Simulation summary

formula  space group  system  theory  remark  result
CoPtNi2Si4  Pm  -2% biaxial strain in the (001) plane  DFT (r2SCAN)  -  mean density of states in a window of roughly ±0.2 eV centred on E_F 0.282 states/eV per atom; strain energy E_s 11.68 meV per atom; ⟨σ_∥⟩ (tension positive) -7.529 GPa
Co3Ni3Cd2N2  P-4m2  -  DFT (r2SCAN)  -  mean density of states in a window of roughly ±0.2 eV centred on E_F 0.469 states/eV per atom; spin polarization near E_F -54.33 %; maximum local spin moment 1.392 μB
Fe6Ga2C  P4/mmm  -3.6% biaxial strain in the (100) plane  DFT-PBEsol  -  mean density of states in a window of roughly ±0.2 eV centred on E_F 0.829 states/eV per atom; spin polarization near E_F -49.93 %; maximum local spin moment 2.129 μB; ⟨σ_∥⟩ (tension positive) -16.94 GPa
LiPd4Au2Cd  Pmmm  -  rSCAN  -  mean density of states in a window of roughly ±0.2 eV centred on E_F 0.369 states/eV per atom
MgNbSc2  Pmm2  at 8 GPa  DFT-PBE  -  mean density of states in a window of roughly ±0.2 eV centred on E_F 1.130 states/eV per atom
beta-LiAl  Fd-3m  -  DFT-PBEsol  -  mean density of states in a window of roughly ±0.2 eV centred on E_F 0.183 states/eV per atom; average electron speed at the Fermi level 5.383 10⁵ m/s
PdSnSb2  R3m  -  DFT-PBEsol  -  mean density of states in a window of roughly ±0.2 eV centred on E_F 0.416 states/eV per atom; average electron speed at the Fermi level 7.047 10⁵ m/s
MoP  P63/mmc  -  DFT-PBE  -  mean density of states in a window of roughly ±0.2 eV centred on E_F 0.432 states/eV per atom
TiMoTe4  P-6m2  -  rVV10  -  mean density of states in a window of roughly ±0.2 eV centred on E_F 0.314 states/eV per atom
PtNiAl3  P3m1  at 8 GPa  DFT-PBEsol  -  mean density of states in a window of roughly ±0.2 eV centred on E_F 0.202 states/eV per atom
TaZr2P3  I4/mmm  -  WC  -  mean density of states in a window of roughly ±0.2 eV centred on E_F 0.518 states/eV per atom
PbSiGe2  P3m1  -  DFT (LDA)  -  mean density of states in a window of roughly ±0.2 eV centred on E_F 0.132 states/eV per atom
PtBi2  P31m  -  rSCAN  -  mean density of states in a window of roughly ±0.2 eV centred on E_F 0.395 states/eV per atom
WMoN2  P-3m1  +0.5% uniaxial strain along [0001]  optB88-vdW  -  mean density of states in a window of roughly ±0.2 eV centred on E_F 0.471 states/eV per atom; average electron speed at the Fermi level 6.961 10⁵ m/s; strain energy E_s 0.461 meV per atom; uniaxial stress (tension positive) 3.032 GPa
Ga4S3Te3  Cm  -  PBE+D3(BJ)  doubtful  mean density of states in a window of roughly ±0.2 eV centred on E_F 0.049 states/eV per atom
LaFe2AsN  Cmcm  +2% biaxial strain in the (100) plane, other dimensions held  DFT (LDA)  -  mean density of states in a window of roughly ±0.2 eV centred on E_F 0.603 states/eV per atom